SrLaPt<sub>6</sub>P<sub>2</sub> (No. 129) / DFT (r2SCAN) / shear modulus 60 GPa / Young's modulus 160 GPa
α-AgSbS2 (C2/c) / r2SCAN+rVV10 / shear modulus 12 GPa / Young's modulus 31 GPa
Ru<sub>2</sub>PdPt (No. 10) / DFT (r2SCAN) / shear modulus 119 GPa / Young's modulus 311 GPa
Ti<sub>8</sub>AlSi<sub>3</sub> (No. 89) / DFT (r2SCAN) / shear modulus 94 GPa / Young's modulus 230 GPa
hexagonal Laves phase MgCo<sub>2</sub> / DFT (r2SCAN) / shear modulus 56 GPa / Young's modulus 146 GPa
Mn<sub>2</sub>AuInTe<sub>2</sub>O<sub>12</sub> (No. 2) / r2SCAN+U / shear modulus 37 GPa / Young's modulus 96 GPa
BaCa6Bi2SiO6 (Cmcm) / DFT (r2SCAN) / shear modulus 32 GPa / Young's modulus 79 GPa
K<sub>3</sub>VO<sub>3</sub>(O<sub>2</sub>) (No. 8) / DFT (r2SCAN) / shear modulus 14 GPa / Young's modulus 36 GPa